Within HSE06, the (100) surface of CaScTaIr₂ intermetallic [I4̄m2] (d_slab = 4.3 Å) is found to have a vacuum work function of 3.30 eV.
Hg substituting for Ag (site 2 of 2) in Sc3PdAg3O8 [C2/m] (1 in 6) was studied in PBEsol+DMFT, where its max. long-lived d moment (PM state) equals 0.422 Bohr magnetons and its max. d-shell μ_inst equals 1.153 Bohr magnetons.